First-principles data

compound & case & theory & remark & E$_t$ − E$_v$ (0/-1), In$_{0.5}$Ga$_{0.5}$As [eV] \\
\hline
interstitial O near the interface of Al2O3 on cation-terminated In0.5Ga0.5As(001) & 0.7 Å into the In0.5Ga0.5As from interface 2, the lower cation-terminated (001) face of In0.5Ga0.5As against Al2O3, bonded to 1 Al + 1 Ga + 1 In at charge 0, bonded to 1 Al + 1 Ga at charge -2 & TASK & one site in one model; one charge is only metastable; the defect moves or rebonds away from this site; the same calculation in HSE06 missed its lab check & 1.13 \\